{"compound": "[Ni(CH2N5)(H2O)5]⁺(aq)", "system": "octahedral, triplet, ligand bound by 1 ring N; ligand, in any protonation state: 5-aminotetrazolate", "method": "ωB97M-V/SMD//B3LYP-D4 with no outer waters", "Wiberg bond order from Ni to the ligand's ring N": 0.25, "lowest Wiberg bond order from Ni to water": 0.15, "highest Wiberg bond order from Ni to water": 0.17}
{"compound": "[Ni(C3H4N2)(H2O)5]²⁺ dissolved in water", "system": "octahedral, triplet, ligand bound by 1 ring N, protonated at ring N; ligand, in any protonation state: imidazole", "method": "ωB97M-V/SMD//B3LYP-D4 with no outer waters", "Wiberg bond order from Ni to the ligand's ring N": 0.25, "lowest Wiberg bond order from Ni to water": 0.15, "highest Wiberg bond order from Ni to water": 0.16}